Computed values

GeSi2C2Sn (space group P3m1), B substituting for C (next to 4 Si), 1 in 8 | r²SCAN | unit-cell parameter a 3.507 Å | c-axis lattice parameter 8.824 Å | mean dopant-site bond length (CN = 4) 2.075 Å | relative change in mean atomic volume 0.893 %